Computed values

AlN(0001) with 75% of the top-layer Al atoms terminated by NH2 and 25% by NH3, etch step *Al + *NH2 + HF(g) → *Al-F + NH3(g) (HF turning NH2 into NH3), 1.00 nm² slab model by RPBE//r2SCAN+rVV10 (remark: not checked against measurements; includes a rearrangement after desorption; the polar slab has an unscreened field) -> desorption energy of the gas-phase product -2.29 eV
gas-phase dissociative ionization e⁻ + GaMe3(CO) → GaMe3⁺ + CO + 2 e⁻ by CCSD(T)//ωB97X-D3(BJ) (remark: not checked against measurements) -> thermodynamic threshold (T = 0 K) 8.83 eV
the reaction CHCHC* → CHCC* + H* on Si-terminated C49-TiSi2(021) (axes a < c < b) by harmonic transition-state theory on r2SCAN+rVV10//rev-vdW-DF2 (remark: the same calculation in rev-vdW-DF2 missed its lab check on barriers; a much lower path may exist) -> log10 k_fwd (s⁻¹) at 200 °C -2.2, log10 k_fwd (s⁻¹) at 300 °C 0.5, log10 k_fwd (s⁻¹) at 400 °C 2.4, log10 of the reverse rate coefficient in s⁻¹ per surface site at 300 °C, for unit coverages of the reacting species 2.3
diamond-structure Ge (Fd-3m) in which Sb replaces 1.56% of the atoms (N_Sb = 6.8×10²⁰ cm⁻³), periodically repeated neutral dopants, lattice constants fixed at the undoped r2SCAN values, no SOC, L-point conduction band edge by LAK on r2SCAN geometries (remark: the same calculation in HSE06 missed its lab check; the sampled k-points may miss some valleys) -> optical gap widening in a charged cell of the undoped host with as many extra electrons and a uniform positive background 0.363 eV, Drude effective mass of the pure host with as many conduction electrons on a homogeneous positive background 0.180 m_e, bare plasma energy of the jellium-doped host at the same electron density 2.29 eV
non-crystalline InGaZnO4 formed by cooling at 3 kelvin per picosecond, O atom (bonded to 1 In, 1 Ga and 1 Zn; to 2 In, 1 Ga and 1 Zn without the defect; 2.50 Å from the defect) at an O vacancy (charge +2; the missing O was bonded to 1 In, 1 Ga and 2 Zn; nearest metals Zn at 1.8 Å, Zn at 1.8 Å, Ga at 2.7 Å, In at 3.0 Å and Zn at 3.0 Å) by HSE06 on r2SCAN geometries (remark: such values missed their lab check; a learned potential made the glass; includes a lasting rearrangement of the glass; the sign means little, as η is near 1) -> oxygen-17 quadrupolar coupling C_Q 4.25 MHz
SiC in P63mc, 4H polytype, in biaxial tension in (11-20), equal strains in the plane, free along its normal by r2SCAN -> effective elastic constant of the slowest sound wave at a biaxial strain of 14% 51.0 GPa
polar o-phase (Pca21) HfO2 (101) film with 8 layers of metal ions and vacuum on both sides, polar along c, added F⁻/H⁺ ion pairs at 1 per 36 Å² cell, anion on the positive face and cation on the negative by LDA on r2SCAN+rVV10 geometries (remark: not checked against measurements) -> E_surf (mean of both faces, relative to the crystal and free HF at 0 K) 1.3 J m⁻², relative energy (references: bulk monoclinic P21/c and free HF, 0 K) 428.1 meV per cation, polymorph energy of the bulk from which the slab was cut, measured from the monoclinic (P21/c) bulk 48.6 meV per cation, E(products) − E(reactants) per pair of charges put on the faces when the bare slab takes up HF -3.951 eV
reaction Rh(CH2CHCH2)3(g) + 3/2 H2(g) → Rh(s) + 3 CH3CHCH2(g) by rev-vdW-DF2 (remark: this method missed its lab check, putting depositions too far uphill) -> electronic contribution to the reaction energy -1.94 eV, thermodynamic driving force as ΔG of reaction at 200 °C, each gas at 1 bar -2.59 eV, thermodynamic driving force as ΔG of reaction at 300 °C, each gas at 1 bar -2.77 eV, thermodynamic driving force as ΔG of reaction at 400 °C, each gas at 1 bar -2.94 eV
F/NiAl(110) with 17.3 F atoms nm⁻² adsorbed on the originally clean surface, reaction HF(g) → F(surface) + 1/2 H2(g), A = 0.92 nm² per surface cell by RPBE//r2SCAN+rVV10 (remark: r2SCAN+rVV10 missed its lab check; a rebuilt layer, which a real surface needn't reach) -> average reaction energy from zero to this coverage -1.16 eV
gas-phase dissociation SiCl(NMe2)3 → Si(NMe2)3 + Cl by r2SCAN-D4//ωB97X-D3(BJ) (remark: not checked against measurements) -> BDE at 0 K 4.94 eV
bare (100) face of TiN, phenol adsorbed, slab cell with a surface area of 1.16 nm² by r2SCAN+rVV10 -> change in the cell's dipole moment on adsorption (positive if its positive end points outward) 0.10 e Å, work-function shift on adsorption -0.17 eV, ΔE_ZPE of adsorption 0.01 eV, molar entropy of adsorption (harmonic) at 250 °C and 1 bar -175 J/(mol K)
non-crystalline In-Ga oxide of metal composition In:Ga = 1:1, O atom (bonded to 1 In and 2 Ga at 1.86 to 2.14 Å), defect-free, melt-quenched sample 1 by r2SCAN (remark: such values missed their lab check; a learned potential made the glass) -> oxygen-17 quadrupolar coupling C_Q 4.45 MHz, electric field gradient asymmetry parameter 0.28
solid HfF4 in C2/c, etch reaction HfF4(s) + 2 H2(g) → HfH2F2(g) + 2 HF(g) by ωB97M-V//r2SCAN+rVV10 (remark: only r2SCAN+rVV10 has a lab check's verdict) -> overall energy of reaction per atom etched 6.97 eV
F-terminated Ge(111) (one F per surface Ge atom), etch step (*Ge)2GeF2 + HF(g) → (*Ge)GeF3 + *GeH (HF breaking the Ge-Ge back bond; once the site has reacted with 1 F2), 1.25 nm² slab model by r2SCAN+rVV10 (remark: an adsorbed atom starts beneath the surface; other bonds change too) -> change in outward dipole moment per cell from the initial surface to the transition state 0.17 e Å, q_Hirshfeld(reacting F, TS) -0.08 e, q_Hirshfeld(reacting H, TS) 0.15 e, μ_⊥(products adsorbed) − μ_⊥(initial surface) per cell, positive toward the vacuum -0.04 e Å
Ga2O3 in C2/m, cleavage on the (001) plane, β-gallia-type structure, axes b < c < a, β = 104°, cut between atomic planes 0.71 Å apart, with O outermost on both sides by HSE06 on r2SCAN geometries (remark: not checked against measurements; may depend on the slab's thickness) -> ideal work of separation to form two surfaces relaxed with (1×1) periodicity 2.38 J m⁻²
isolated neutral In–Hf diatomic system, lowest state found, referenced to the free atoms by scalar-relativistic MP2 (remark: not checked against measurements; lacks spin-orbit coupling, which matters here; less sure, as one determinant describes the pair poorly) -> interaction energy ΔE_int at 1.8 Å 10.03 eV, interaction energy ΔE_int at 2.2 Å 0.836 eV